Simulation summary

In₀.₃₇₅Al₀.₀₆₂₅Ga₀.₅₆₂₅As–GaAs₀.₅Sb₀.₅ heterointerface on InP(001) by HSE06 + spin-orbit coupling => CBO (GaAs₀.₅Sb₀.₅ − In₀.₃₇₅Al₀.₀₆₂₅Ga₀.₅₆₂₅As) 0.371 eV, VBO (In₀.₃₇₅Al₀.₀₆₂₅Ga₀.₅₆₂₅As − GaAs₀.₅Sb₀.₅) -0.348 eV, calculated Eg(In₀.₃₇₅Al₀.₀₆₂₅Ga₀.₅₆₂₅As) 0.719 eV, calculated Eg(GaAs₀.₅Sb₀.₅) 0.741 eV
Sr₀.₅Pb₀.₅TiO₃–LaAl₀.₅Sc₀.₅O₃ heterointerface on BaTiO₃(001) by a dielectric-dependent hybrid + spin-orbit coupling (remark: this method failed a lab check: barrier for electrons) => CBO (LaAl₀.₅Sc₀.₅O₃ − Sr₀.₅Pb₀.₅TiO₃) 2.60 eV
K₀.₅Ag₀.₅TaO₃–Sr₀.₅Pb₀.₅TiO₃ heterointerface on SrTiO₃(001) by a dielectric-dependent hybrid + spin-orbit coupling (remark: this method failed a lab check: barrier for electrons) => CBO (Sr₀.₅Pb₀.₅TiO₃ − K₀.₅Ag₀.₅TaO₃) -0.108 eV
SrZrO₃–La₀.₅Y₀.₅LuO₃ heterointerface on Ba₀.₅Sr₀.₅HfO₃(001) by a dielectric-dependent hybrid + spin-orbit coupling (remark: this method failed a lab check: barrier for electrons) => CBO (La₀.₅Y₀.₅LuO₃ − SrZrO₃) 1.39 eV
Ge–Si₀.₆₈₇₅Ge₀.₃₁₂₅ heterointerface on Ge(001) by HSE06 + spin-orbit coupling => CBO (Si₀.₆₈₇₅Ge₀.₃₁₂₅ − Ge) -0.518 eV, VBO (Ge − Si₀.₆₈₇₅Ge₀.₃₁₂₅) 0.371 eV, calculated Eg(Ge) 0.716 eV, calculated Eg(Si₀.₆₈₇₅Ge₀.₃₁₂₅) 0.568 eV
MgS0.9375Se0.0625/ZnSe on GaAs(001) by HSE06 + spin-orbit coupling => CBO (ZnSe − MgS₀.₉₃₇₅Se₀.₀₆₂₅) -0.536 eV, VBO (MgS₀.₉₃₇₅Se₀.₀₆₂₅ − ZnSe) -1.49 eV, calculated Eg(MgS₀.₉₃₇₅Se₀.₀₆₂₅) 4.35 eV, calculated Eg(ZnSe) 2.32 eV
Ge/Si0.71875Ge0.28125 on Si0.90625Sn0.09375(110) by HSE06 + spin-orbit coupling => CBO (Si₀.₇₁₈₇₅Ge₀.₂₈₁₂₅ − Ge) -0.221 eV, VBO (Ge − Si₀.₇₁₈₇₅Ge₀.₂₈₁₂₅) 0.685 eV, calculated Eg(Ge) 0.535 eV, calculated Eg(Si₀.₇₁₈₇₅Ge₀.₂₈₁₂₅) 1.00 eV
In₀.₅Ga₀.₅P–In₀.₃₇₅Al₀.₆₂₅As₀.₅P₀.₅ heterointerface on GaAs(001) by HSE06 + spin-orbit coupling => CBO (In₀.₃₇₅Al₀.₆₂₅As₀.₅P₀.₅ − In₀.₅Ga₀.₅P) 0.0532 eV, VBO (In₀.₅Ga₀.₅P − In₀.₃₇₅Al₀.₆₂₅As₀.₅P₀.₅) 0.00787 eV, calculated Eg(In₀.₅Ga₀.₅P) 1.94 eV, calculated Eg(In₀.₃₇₅Al₀.₆₂₅As₀.₅P₀.₅) 2.00 eV
SrZrO₃–SrZr₀.₂₅Sn₀.₇₅O₃ heterointerface on SrZr₀.₂₅Sn₀.₇₅O₃(001) by a dielectric-dependent hybrid + spin-orbit coupling (remark: this method failed a lab check: barrier for electrons) => CBO (SrZr₀.₂₅Sn₀.₇₅O₃ − SrZrO₃) -0.656 eV
In₀.₅Ga₀.₅P–In₀.₅Al₀.₀₆₂₅Ga₀.₄₃₇₅As₀.₃₁₂₅P₀.₆₈₇₅ heterointerface on GaAs(001) by HSE06 + spin-orbit coupling => CBO (In₀.₅Al₀.₀₆₂₅Ga₀.₄₃₇₅As₀.₃₁₂₅P₀.₆₈₇₅ − In₀.₅Ga₀.₅P) -0.130 eV, VBO (In₀.₅Ga₀.₅P − In₀.₅Al₀.₀₆₂₅Ga₀.₄₃₇₅As₀.₃₁₂₅P₀.₆₈₇₅) -0.203 eV, calculated Eg(In₀.₅Ga₀.₅P) 1.94 eV, calculated Eg(In₀.₅Al₀.₀₆₂₅Ga₀.₄₃₇₅As₀.₃₁₂₅P₀.₆₈₇₅) 1.61 eV
Zn₀.₃₇₅Cd₀.₆₂₅Se–Zn₀.₅₆₂₅Cd₀.₀₆₂₅Mg₀.₃₇₅S₀.₆₂₅Se₀.₁₈₇₅Te₀.₁₈₇₅ heterointerface on InP(001) by HSE06 + spin-orbit coupling => CBO (Zn₀.₅₆₂₅Cd₀.₀₆₂₅Mg₀.₃₇₅S₀.₆₂₅Se₀.₁₈₇₅Te₀.₁₈₇₅ − Zn₀.₃₇₅Cd₀.₆₂₅Se) 0.823 eV, VBO (Zn₀.₃₇₅Cd₀.₆₂₅Se − Zn₀.₅₆₂₅Cd₀.₀₆₂₅Mg₀.₃₇₅S₀.₆₂₅Se₀.₁₈₇₅Te₀.₁₈₇₅) 0.0747 eV, calculated Eg(Zn₀.₃₇₅Cd₀.₆₂₅Se) 1.62 eV, calculated Eg(Zn₀.₅₆₂₅Cd₀.₀₆₂₅Mg₀.₃₇₅S₀.₆₂₅Se₀.₁₈₇₅Te₀.₁₈₇₅) 2.52 eV
Si₀.₃₇₅Ge₀.₆₂₅–Si₀.₈₁₂₅Ge₀.₁₈₇₅ heterointerface on Ge(001) by HSE06 + spin-orbit coupling => CBO (Si₀.₈₁₂₅Ge₀.₁₈₇₅ − Si₀.₃₇₅Ge₀.₆₂₅) -0.414 eV, VBO (Si₀.₃₇₅Ge₀.₆₂₅ − Si₀.₈₁₂₅Ge₀.₁₈₇₅) 0.208 eV, calculated Eg(Si₀.₃₇₅Ge₀.₆₂₅) 0.719 eV, calculated Eg(Si₀.₈₁₂₅Ge₀.₁₈₇₅) 0.513 eV
Al₀.₃₁₂₅Ga₀.₆₈₇₅As₀.₁₂₅Sb₀.₈₇₅–InAs heterointerface on InAs(001) by HSE06 + spin-orbit coupling => CBO (InAs − Al₀.₃₁₂₅Ga₀.₆₈₇₅As₀.₁₂₅Sb₀.₈₇₅) -1.04 eV, VBO (Al₀.₃₁₂₅Ga₀.₆₈₇₅As₀.₁₂₅Sb₀.₈₇₅ − InAs) 0.421 eV, calculated Eg(Al₀.₃₁₂₅Ga₀.₆₈₇₅As₀.₁₂₅Sb₀.₈₇₅) 0.918 eV, calculated Eg(InAs) 0.300 eV
PbHfO₃–PbZr₀.₅Hf₀.₅O₃ heterointerface on PbHfO₃(001) by a dielectric-dependent hybrid + spin-orbit coupling (remark: this method failed a lab check: barrier for electrons) => CBO (PbZr₀.₅Hf₀.₅O₃ − PbHfO₃) 0.0896 eV
GaAs–AlAs₀.₃₁₂₅P₀.₆₈₇₅ heterointerface on GaAs(001) by HSE06 + spin-orbit coupling => CBO (AlAs₀.₃₁₂₅P₀.₆₈₇₅ − GaAs) -0.221 eV, VBO (GaAs − AlAs₀.₃₁₂₅P₀.₆₈₇₅) 0.798 eV, calculated Eg(GaAs) 1.30 eV, calculated Eg(AlAs₀.₃₁₂₅P₀.₆₈₇₅) 1.88 eV
Ba0.5Pb0.5ZrO3/PbHfO3 on Ba0.5Pb0.5ZrO3(001) by a dielectric-dependent hybrid + spin-orbit coupling (remark: this method failed a lab check: barrier for electrons) => CBO (PbHfO₃ − Ba₀.₅Pb₀.₅ZrO₃) -1.09 eV
AlAs₀.₇₅Sb₀.₂₅–GaAs₀.₃₁₂₅P₀.₃₇₅Sb₀.₃₁₂₅ heterointerface on AlAs₀.₇₅Sb₀.₂₅(001) by HSE06 + spin-orbit coupling => CBO (GaAs₀.₃₁₂₅P₀.₃₇₅Sb₀.₃₁₂₅ − AlAs₀.₇₅Sb₀.₂₅) -0.0296 eV, VBO (AlAs₀.₇₅Sb₀.₂₅ − GaAs₀.₃₁₂₅P₀.₃₇₅Sb₀.₃₁₂₅) -0.468 eV, calculated Eg(AlAs₀.₇₅Sb₀.₂₅) 1.62 eV, calculated Eg(GaAs₀.₃₁₂₅P₀.₃₇₅Sb₀.₃₁₂₅) 1.12 eV
PbHf₀.₇₅Ti₀.₂₅O₃–KNbO₃ heterointerface on PbHf₀.₇₅Ti₀.₂₅O₃(001) by a dielectric-dependent hybrid + spin-orbit coupling (remark: this method failed a lab check: barrier for electrons) => CBO (KNbO₃ − PbHf₀.₇₅Ti₀.₂₅O₃) -1.31 eV
β-Al0.5In0.5GaO3/β-Ga2O3 on β-Ga2O3(010) by a dielectric-dependent hybrid + spin-orbit coupling => CBO (β-Ga₂O₃ − β-Al₀.₅In₀.₅GaO₃) 0.108 eV, calculated Eg(β-Al₀.₅In₀.₅GaO₃) 4.69 eV, calculated Eg(β-Ga₂O₃) 5.04 eV
β-Al₀.₂₅In₀.₂₅Ga₁.₅O₃–β-Al₀.₇₅In₀.₅Ga₀.₇₅O₃ heterointerface on β-Ga₂O₃(2̄01) by a dielectric-dependent hybrid + spin-orbit coupling => CBO (β-Al₀.₇₅In₀.₅Ga₀.₇₅O₃ − β-Al₀.₂₅In₀.₂₅Ga₁.₅O₃) 0.0816 eV, calculated Eg(β-Al₀.₂₅In₀.₂₅Ga₁.₅O₃) 5.05 eV, calculated Eg(β-Al₀.₇₅In₀.₅Ga₀.₇₅O₃) 4.97 eV
Hg₀.₆₂₅Zn₀.₃₇₅S₀.₆₈₇₅Se₀.₃₁₂₅–Hg₀.₄₃₇₅Zn₀.₅₆₂₅Se heterointerface on InP(001) by HSE06 + spin-orbit coupling => CBO (Hg₀.₄₃₇₅Zn₀.₅₆₂₅Se − Hg₀.₆₂₅Zn₀.₃₇₅S₀.₆₈₇₅Se₀.₃₁₂₅) 0.210 eV, VBO (Hg₀.₆₂₅Zn₀.₃₇₅S₀.₆₈₇₅Se₀.₃₁₂₅ − Hg₀.₄₃₇₅Zn₀.₅₆₂₅Se) -0.129 eV, calculated Eg(Hg₀.₆₂₅Zn₀.₃₇₅S₀.₆₈₇₅Se₀.₃₁₂₅) 0.905 eV, calculated Eg(Hg₀.₄₃₇₅Zn₀.₅₆₂₅Se) 0.986 eV
Si–Si₀.₇₈₁₂₅Ge₀.₂₁₈₇₅ heterointerface on Si₀.₇₅Ge₀.₂₅(001) by HSE06 + spin-orbit coupling => CBO (Si₀.₇₈₁₂₅Ge₀.₂₁₈₇₅ − Si) 0.180 eV, VBO (Si − Si₀.₇₈₁₂₅Ge₀.₂₁₈₇₅) -0.118 eV, calculated Eg(Si) 0.961 eV, calculated Eg(Si₀.₇₈₁₂₅Ge₀.₂₁₈₇₅) 1.02 eV
β-Al₀.₇₅Ga₁.₂₅O₃–β-Al₁.₅In₀.₅O₃ heterointerface on β-Ga₂O₃(010) by a dielectric-dependent hybrid + spin-orbit coupling => CBO (β-Al₁.₅In₀.₅O₃ − β-Al₀.₇₅Ga₁.₂₅O₃) 0.0424 eV, calculated Eg(β-Al₀.₇₅Ga₁.₂₅O₃) 5.78 eV, calculated Eg(β-Al₁.₅In₀.₅O₃) 6.08 eV
Al0.5Ga0.5Sb/InAs on InAs(001) by HSE06 + spin-orbit coupling => CBO (InAs − Al₀.₅Ga₀.₅Sb) -1.29 eV, VBO (Al₀.₅Ga₀.₅Sb − InAs) 0.409 eV, calculated Eg(Al₀.₅Ga₀.₅Sb) 1.18 eV, calculated Eg(InAs) 0.300 eV